{"formula": "cubic GaP", "case": "Sc substitutional on Ga", "xc": "r²SCAN", "Bader charge on Sc for defect charge state q = 0 [e]": 1.71}
{"formula": "cubic InAl3P4", "sg": "P-43m", "case": "Sc substitutional on In, ordered phase of the alloy", "xc": "r²SCAN", "Bader charge on Sc for defect charge state q = 0 [e]": 1.73}